First-principles data

compound, symmetry, case, functional, result
Pt3Ti, Pm-3m, on the lattice of TiCo3, DFT (PBE), average electron speed at the Fermi level 3.487 10⁵ m/s
Hf2N4TiV, Cmmm, -, DFT (PBE), density of electronic states g(E) within roughly 0.2 eV on either side of the Fermi level 0.406 states/eV per atom; spin polarization near the Fermi level -6.09 %; highest spin magnetic moment among all atomic sites 1.455 Bohr magnetons